DFT results

mBJ gives ordered Sn0.75Ge0.25Se2 in P-3m1, #164 a calculated band-gap energy of 0.6 eV.
DFT (PBE) predicts that ordered GeS0.5Se0.25Te0.25 in I-4m2, #119 (at 8 GPa) has a lattice parameter along the a axis of 5.467 Å, a c of 10.85 Å, a calculated density of 5.747 g/cm3, an average nearest-neighbour interatomic distance of 2.631 Å, a distance from selenium to the closest atom in its first coordination shell of 2.738 Å and a maximum distance from Se to its first-shell neighbors of 2.795 Å.
DFT (PBE) predicts that Zn4Mn3Cr in P4/mmm, #123 (remark: not the ground state) has a magnetic moment per atom of 1.4 μB per atom.
revPBE gives MoN in P6_3/mmc, #194 (-2% (0001) biaxial strain) a DOS at the Fermi level of 0.371 states/eV per atom, an energy relative to the unstrained structure of 18.72 meV atom⁻¹ and an average in-plane stress (tensile positive) of -15.15 GPa.
DFT (PBEsol) gives MnCo2Fe3 in P-3m1, #164 a volume per atom of 11 Å³/atom.
PET-OMat-S (machine-learned potential) predicts that ordered Al0.5Ga0.5As in P-4m2, #115 (-0.8% (001) biaxial strain) has an energy relative to the unstrained structure of 1.005 meV atom⁻¹ and an average in-plane stress (tensile positive) of -0.857 GPa.
SevenNet-l3i5 (machine-learned potential) predicts that AgNi in R-3m, #166 (+3% biaxial (11-20) strain at constant perpendicular cell length) has an energy relative to the unstrained structure of 21.55 meV atom⁻¹ and an average in-plane stress (tensile positive) of 7.180 GPa.
PET-MAD-S 1.6 (machine-learned potential) gives HfMoN2 in P-6m2 (+2% biaxial strain in the (0001) plane) (remark: without LO-TO splitting) a highest-frequency Γ mode without LO–TO splitting of 624 1/cm.
CHGNet 0.3.0 (machine-learned potential) predicts that Cu3Ca2O5 in Immm, #71 (remark: without LO-TO splitting) has a highest-frequency Γ mode without LO–TO splitting of 510 1/cm.
DFT (PBEsol) predicts that VMnO4 in Cmmm, #65 has a volume per atom of 9 Å³/atom.
DFT (PBEsol) gives Pt3PdGe4 in Pm, #6 an average DOS within approximately ±0.2 eV of the Fermi level of 0.262 states/eV per atom.
r2SCAN meta-GGA predicts that CrPb2Tl2O6 in I4/mmm, #139 has a calculated band-gap energy of 0.0 eV.